Within PET-OMat-S (machine-learned potential), Rh2NiAl4 [R-3m] is found to have a bulk modulus of 149 GPa.
Within PET-OMAD-S+D3(BJ) (machine-learned potential), ordered Sn₀.₂₅Ge₀.₇₅P [R3̄m] is found to have a bulk modulus of 49 GPa.
C₅Cr₂Ta₂Ti [R3m] was studied in SevenNet-l3i5 (machine-learned potential), where its bulk modulus equals 264 GPa.
Within rev-vdW-DF2, ClHSTi [R3m] is found to have a bulk modulus of 51 GPa.